LiF(100) (Fm-3m)/SrSnO3(010) (Pnma) interface / r2SCAN+rVV10 / work of separation W_sep 1.22 J/m2 / minimum distance across the interface d_min 2.00 Å / interface dipole potential -0.818 eV